Computed values

RPBE run on ruthenium aluminide (Pm-3m), in compression along [111], other stresses relaxed (remark: past the first instability in r2SCAN) finished: true compressive stress at 24% compression = 213.7 GPa, true compressive stress at 26% compression = 256.1 GPa, true compressive stress at 28% compression = 308.1 GPa, true compressive stress at 30% compression = 371.5 GPa
r²SCAN run on Hf atom adsorbed on the Al-terminated (001) surface of D0_22 Al3Hf, top atoms shifted to the lowest form found in the cut's own cell (remark: not checked against measurements; its lowest form is Hf on Al's site plus Al adatom; uses lower magnetic states in which it wasn't relaxed) finished: frequency factor from Vineyard theory = 3.2 THz, magnitude of the imaginary frequency at the transition state = 0.9 THz
optB88-vdW//rev-vdW-DF2 run on CNH* → CN* + H* on Al/Ir-terminated IrAl(110) (remark: not checked against measurements) finished: surface reaction energy ΔE, each adsorbate in its own cell = 0.01 eV
r²SCAN run on oxygen vacancy (V_O) close to the interface between amorphous Al2O3 and amorphous InGa3Zn2O8, 1.2 Å into the amorphous Al2O3 from interface 1, at a site bonded to 2 Al + 1 Ga (remark: one site in one model; one charge is only metastable; includes a wider rearrangement of the stack; not converged with the cell's size; the same calculation in HSE06 missed its lab check) finished: (+1/0) charge transition level above the a-InGa3Zn2O8 VBM = 1.81 eV
DD-r2SCAN run on diamond-cubic Ge (Fd-3m), N on Ge's site next to Si on Ge's site, net spin 1 μB at charge 0 and 0 μB at charge -1 (remark: the carrier changes its orbital on the way; from an extrapolated curve; such barriers missed their lab check, and real ones can be far lower) finished: ΔE_b for electron capture, q = 0 (classical, from potential energy curves along the configuration coordinate) = 0.04 eV, ΔE_b for hole capture, q = -1 (classical, from potential energy curves along the configuration coordinate) = 0.00 eV
PBE0-D3(BJ)/SMD//B3LYP-D4 run on aqueous cleavage of the Hf-O bond of Hf(OH)3-OAl(OH)2(H2O) (a cluster model of doped or mixed HfO2) by HF2⁻, 3 further explicit waters, etchant at 1 mol/L, a path on which the metal first binds the new group (remark: this method missed its lab check; includes the metal's uptake of water; the metal may hold too few waters; forms with a further bridge, which can be much lower, were left out) finished: Gibbs free energy of the product complex relative to the separated reactants at 25 °C = -113.5 kJ mol⁻¹
ωB97X-D3(BJ) run on gaseous Ta(NEt)Br3, name: tribromo(ethylimido)tantalum finished: zero-point energy correction = 2.021 eV
r²SCAN run on cubic yttrium oxide, F–H complex (F_O–H_i), in its lowest form at each charge (remark: not checked against measurements) finished: charge-state -1 relaxation volume, Fermi level pinned to the valence band edge = 6.0 Å3, V_rel (q = -1, E_F = CBM) = 1.7 Å3
PBE0-D3(BJ) run on gas-phase reaction AlMeF2 → AlMeF + F finished: Al-L bond length in the reactant (L = leaving ligand, bound through F) = 1.644 Å, total Wiberg-Mayer bond order to the dissociating ligand = 0.66, reciprocal of the compliance constant of the bond that breaks = 465 N/m, total Bader charge of the departing ligand in the reactant complex = -0.88 e, D_e to unrelaxed fragments = 644 kJ mol⁻¹
transition-state theory on CCSD(T)//PBE0-D3(BJ) run on the gas-phase reaction Mg(tBu)2 → MgH(tBu) + Me2C=CH2 (remark: not checked against measurements) finished: base-10 logarithm of the high-pressure limiting rate constant (in s⁻¹) at 200 °C = -1.7, base-10 logarithm of the high-pressure limiting rate constant (in s⁻¹) at 300 °C = 1.1, base-10 logarithm of the high-pressure limiting rate constant (in s⁻¹) at 400 °C = 3.1
r2SCAN+rVV10 run on hexafluoroacetylacetone (enol) adsorbed on bare TiN(100), coverage 0.86 per nm², intact (remark: at best metastable, as a reacted form is lower in r2SCAN+rVV10) finished: Q_Bader(adsorbate), net = -1.39 e, adsorption-induced work function change = 1.31 eV
r2SCAN+rVV10 run on amorphous SiO2, reaction Si-O + HBr → Si-Br + H-O of one molecule with one Si-O bond, at one 1.62 Å bond picked as typical, with the attacked Si bonded to 4 O, and the leaving O to 2 Si at an angle of 128° to the bond, in the product (remark: a learned potential made the glass) finished: distance between the attacked Si and the leaving O = 2.54 Å, Si–Br_mol distance at the attacked Si = 2.22 Å, separation between the incoming molecule's Br and the transferred H = 2.74 Å, interatomic distance between the departing O and the migrating H = 0.97 Å